monoclinic HfO2 (P21/c), Al on Hf's site next to Ti on Hf's site, charge 0, spin 1/2, about C1 symmetry, nucleus: O with 1 Ti at 1.89 Å and 2 Hf at 2.12 to 2.21 Å, 2.65 Å from the atom with the most spin
functional: r2SCAN on HSE06 geometries
remark: a lower, rearranged state exists
net spin within the atom's Voronoi cell: 0.055 electrons